DFT results

* 4H-SiC, doped with 10^16.5 cm⁻³ Al, grown at 1200 °C with anion share 0.9: VASP (PBEsol with hybrid band edges) common logarithm of the number of holes per cubic centimeter 14.98, acceptor level E_A 0.354 eV, supersaturation expressed as a chemical potential difference -1.10 eV